Calculated properties

amorphous SiO2 surface with 4.1 OH groups per nm², band of the bend of OH bonded to Si (mixed with the motion of the slab's own bonds; the 3rd highest in wavenumber of 3 such; one mode per cell) at the reacting site before the step O-H* + O-Hf(OH)3* → (O)2Hf(OH)2* + H2O (earlier: HfCl4 binds at O-H and loses Cl as HCl, then H2O replaces the grafted group's Cl with OH, releasing HCl (three times)), 1.5 nm² per periodic cell by rev-vdW-DF2 (remark: such values missed their lab check in r2SCAN+rVV10; one small patch, and a learned potential made the glass) -> wave number (harmonic) 837 cm^-1